Computed values

formula  system  theory  remark  lower limit of log_10[R_uptake(Ru(0001))/R_uptake(SiO₂)] at 150 °C  lower limit of log_10[R_uptake(Ru(0001))/R_uptake(SiO₂)] at 250 °C  lower limit of log_10[R_uptake(Ru(0001))/R_uptake(SiO₂)] at 350 °C  upper bound of log_10(r_Ru(0001)/r_SiO₂), r = uptake rate, at 150 °C  upper bound of log_10(r_Ru(0001)/r_SiO₂), r = uptake rate, at 250 °C  upper bound of log_10(r_Ru(0001)/r_SiO₂), r = uptake rate, at 350 °C
clean Ru(0001) vs. amorphous SiO₂ with 4.1 OH/nm²  initial uptake of RuO4 after the inhibitor aniline (100 Pa; a full layer wherever it stays), under 10 Pa of precursor  transition-state theory on optB88-vdW//r2SCAN+rVV10 (no better than guessing on published processes)  r2SCAN+rVV10 missed its lab check on sticking probabilities; first steps on ideal surfaces, not a film's selectivity; one patch of a glass that a learned potential made; the limits are for a further step that takes 1 s or no time; the slab has a lower form; this approach missed its lab check on selectivity; uptake on Ru(0001) may be too high  10.1  9.0  8.2  22.2  21.1  20.3